First-principles data

Task: estimate the r2SCAN+rVV10 result for Ag3ReBr7 (Cm).
Answer: effective hole mass parallel to b 2.9 mₑ, effective hole mass 3° away from the [10$\bar{1}$] direction 3.2 mₑ and m$_h$* (25° from c*) 5.3 mₑ

Task: estimate the r²SCAN result for monoclinic TlInCr$_2$O$_8$ (C2/m).
Answer: number of 6s electrons per thallium atom in filled states 1.9, VBM-referenced center of mass of the occupied Tl 6s partial DOS -1.70 eV, number of 6p electrons per thallium atom in filled states 0.4, VBM-referenced center of mass of the occupied Tl 6p partial DOS -2.64 eV, number of 5s electrons per indium atom in filled states 0.5 and VBM-referenced center of mass of the occupied In 5s partial DOS -5.48 eV

Q: What does r²SCAN give for Sc3Cu3Zn8 (Immm)?
A: The width of the photon-energy range with hyperbolic dispersion is 0.00 eV and the mean imaginary part of the interband dielectric function from 800 to 2500 nm is 48.

Task: estimate the r2SCAN+rVV10 result for monoclinic C$_6$H$_{14}$Cl$_2$MnN$_2$O$_4$ (P2$_1$).
Answer: number of 2p electrons per carbon atom in filled states 2.4, VBM-referenced center of mass of the occupied C 2p partial DOS -6.11 eV, number of 2p electrons per oxygen atom in filled states 4.7, VBM-referenced center of mass of the occupied O 2p partial DOS -5.13 eV, number of 3p electrons per chlorine atom in filled states 5.7 and VBM-referenced center of mass of the occupied Cl 3p partial DOS -2.58 eV